Simulation summary

1. gaseous ReBr2: PBE0-D3(BJ) distance from the central Re to the ligand Br atom 2.416 Å, IAO partial charge of the central Re atom 0.89 e, Bader charge of the central Re atom 1.04 e
2. gaseous ReBr4: PBE0-D3(BJ) (remark: a ground state's spin is unsure) distance from the central Re to the ligand Br atom 2.370 Å, IAO partial charge of the central Re atom 0.97 e, Bader charge of the central Re atom 1.43 e